First-principles data

Calculations on the (100) surface of Ta₄FeCo in I422, tetragonal (9.0 Å thick film) with DFT-HSE06 yield a calculated band-gap energy of 0.00 eV.
With DFT-HSE06, we obtain for the (100) surface of SnS in I4/m (16.6 Å film) a calculated band-gap energy of 1.84 eV. In experiments on bulk SnS (phase not stated), the band gap is 1.1 eV (indirect, bulk).
With HISS, we obtain for CaLa₂Pt₂PdSn₃ in Amm2, orthorhombic a calculated band-gap energy of 0.00 eV.
Calculations on Mg2ZnCdS4 in Cm with DFT-HSE06 yield a calculated band-gap energy of 3.30 eV.
With v2-sregTM, we obtain for Mg4NiPtS8 in C2/m a calculated band-gap energy of 0.00 eV.
With DFT-HSE06, we obtain for a (100) slab of YPdBC (roughly 9 angstroms thick, using the ordered phase's crystallographic axes, outermost palladium atoms replaced by copper) a calculated band-gap energy of 0.00 eV.
Calculations on the (010) surface of K₃LaF₆ in C2/m, monoclinic (13.3 Å thick film) with DFT-HSE06 yield a calculated band-gap energy of 7.15 eV.
Calculations on the (001) surface of tetragonal KBH₄ (13.0 Å thick film) with DFT-PBEsol yield a calculated band-gap energy of 5.67 eV.